interface between GdSi and Si(100), with Te segregation
functional: DFT (r2SCAN)
specific interfacial energy: 0.743 J/m²

TiN(001) deposited on BaO-terminated BaZrO3(001)
functional: r2SCAN+rVV10 with HSE06 band edges
electron barrier height: 1.02 eV

C2/m Ga2O3(100) on F-43m InAs(100)
functional: r2SCAN+rVV10 with HSE06 band edges
VBO (Ga2O3 − InAs): -3.15 eV
CBO (Ga2O3 − InAs): 0.723 eV

Y3ScO6(0001) surface (space group R-3, No. 148)
functional: DFT (r2SCAN)
surface energy: 1.4 J/m²

Ag(111) (Fm-3m)/CuAlO2(10-10) (P6_3/mmc) interface, fit 3
functional: r2SCAN+rVV10
remark: this method failed a lab check: work of separation
W_sep: 0.818 J/m²

I4/mmm SrO2(001) on I-4 Cu2ZnSnS4(001)
functional: r2SCAN+rVV10
W_sep: 0.486 J/m²
minimum distance across the interface d_min: 2.04 Å
interface dipole (ID): -0.958 eV

Au(001) deposited on W-terminated WC(0001)
functional: r2SCAN+rVV10
W_sep: 4.14 J/m²
adhesion energy Wad (capped at twice the metal's surface energy): 2.79 J/m²
contact angle: 0 °
interfacial distance: 2.20 Å

ScAl3N4(010) (Cm) [wurtzite (11-20)]/AlGaN2(100) (Pmc2_1) [wurtzite (11-20)] interface
functional: r2SCAN+rVV10
W_sep: 4.84 J/m²
minimum distance across the interface d_min: 1.86 Å
interface dipole (ID): -0.966 eV

film of InGaSb2(100) (P-4m2) [zincblende (110)] on ScAlN2(100) (Pmc2_1) [wurtzite (11-20)]
functional: r2SCAN+rVV10 with HSE06 band edges
VBO (InGaSb2 − ScAlN2): 1.87 eV
CBO (InGaSb2 − ScAlN2): -2.22 eV

Ni3Sn4(20-1) (C2/m)/CaH2(001) (Pnma) interface
functional: r2SCAN+rVV10
minimum distance across the interface d_min: 1.59 Å
interface dipole (ID): 1.86 eV

InSb(100) (F-43m)/SnTe(100) (Fm-3m) interface, fit 3
functional: r2SCAN+rVV10
W_sep: 0.690 J/m²
minimum distance across the interface d_min: 3.12 Å
interface dipole (ID): -0.0580 eV

InP/In0.75Al0.125Ga0.125As on InP(001)
functional: HSE06 + spin-orbit coupling
CBO (In0.75Al0.125Ga0.125As − InP): -0.296 eV
VBO (InP − In0.75Al0.125Ga0.125As): -0.444 eV
calculated energy gap of InP: 1.38 eV
calculated energy gap of In0.75Al0.125Ga0.125As: 0.644 eV